Q: What does DD-PBE0 on HSE06 geometries give for the Cd_Hf defect in monoclinic hafnia (charge -1, spin 1/2, about C1 symmetry, nucleus: O with 3 Hf at 2.07 to 2.15 Å, 2.39 Å from the atom with the most spin) (remark: this charge is never the stable one)?
A: The ¹⁷O Fermi contact term is -30.5 MHz, the anisotropic ¹⁷O hyperfine coupling constant b (A∥ = a + 2b) is -31.7 MHz, the ¹⁷O quadrupolar coupling constant CQ is -2.61 MHz and the spin density integrated over the atom's Voronoi cell is 0.189 electrons.

Task: estimate the PBEsol on HSE06 geometries result for La_Al–Y_Al in corundum (aluminum oxide) (charge +1, spin 1/2, about C1 symmetry, nucleus: O with 2 Al at 1.88 to 1.95 Å, 1 O at 2.12 Å, 1 La at 2.20 Å and 1 Y at 2.26 Å, 2.12 Å from the atom with the most spin).
Answer: ¹⁷O Fermi contact term -46.6 MHz, anisotropic ¹⁷O hyperfine coupling constant b (A∥ = a + 2b) -56.5 MHz, ¹⁷O quadrupolar coupling constant CQ -4.78 MHz and spin density integrated over the atom's Voronoi cell 0.344 electrons

Task: estimate the r2SCAN on HSE06 geometries result for Ge on Zr's site next to a vacancy of O in monoclinic ZrO2 (P21/c) (charge -1, spin 1/2, on the O site with 3 Zr at a mean 2.09 Å, about C1 symmetry, nucleus: O with 3 Zr at 2.06 to 2.16 Å, 2.76 Å from the atom with the most spin) (remark: in a test radical the isotropic part was over 25% off the all-electron value).
Answer: ¹⁷O Fermi contact term -12.6 MHz and anisotropic ¹⁷O hyperfine coupling constant b (A∥ = a + 2b) -1.52 MHz